First-principles data

DFT-LDA gives Mg3Zr (P4/mmm, No. 123) a DOS near EF (about ±0.2 eV) of 0.605 states/eV per atom and an average vF of 4.836 10⁵ m/s.
HSE06 hybrid DFT predicts that YRhCoP2 (I-4m2, No. 119) (remark: not the ground state) has a bulk modulus of 155 GPa.